crystal & space group & functional & remark & result \\
\hline
triclinic Ni₂Sc₂O₅ & P1̄, #2 & r²SCAN+U & - & calculated least direct gap 3.21 eV \\
monoclinic MgZnBeO₃ & Cc, #9 & r²SCAN & - & calculated least direct gap 3.61 eV \\
LiCa2Mn2P3 & Cmcm & HSE & - & calculated least direct gap 1.50 eV \\
rhombohedral BaY₂MnHPO₂F₂ & R3m, #160 & HSE & - & calculated least direct gap 2.61 eV \\
orthorhombic LiBiO₂ & Fdd2, #43 & HSE & - & calculated least direct gap 1.71 eV \\
tetragonal Be₄HgZnP₄ & P4̄m2, #115 & HSE & - & calculated least direct gap 2.04 eV \\
hexagonal BaGe₂NbN₅ & P6₃mc, #186 & r²SCAN & - & calculated least direct gap 1.18 eV \\
tetragonal MgZnTe₂ & I4̄2d, #122 & HSE & - & calculated least direct gap 2.72 eV \\
Bi2FeMoO7 & Cc & HSE & - & calculated least direct gap 1.44 eV \\
monoclinic Li₃BaHoO₄ & C2/m, #12 & r²SCAN & 4f levels left out & calculated least direct gap 2.86 eV \\
monoclinic CTeO₅ & P2₁/c, #14 & r²SCAN & - & calculated least direct gap 3.40 eV \\
monoclinic Sc₂TiSb₂S₈ & C2/m, #12 & HSE06+D3 & - & calculated least direct gap 1.62 eV; calculated band gap with spin-orbit coupling 1.51 eV; density 3.55 g/cm³; energy above competing phases 62 meV/atom \\